formula  space group  method  mean interband ε2 from 800 to 2500 nm
YbAl₂Ge₂  #164  r2SCAN  10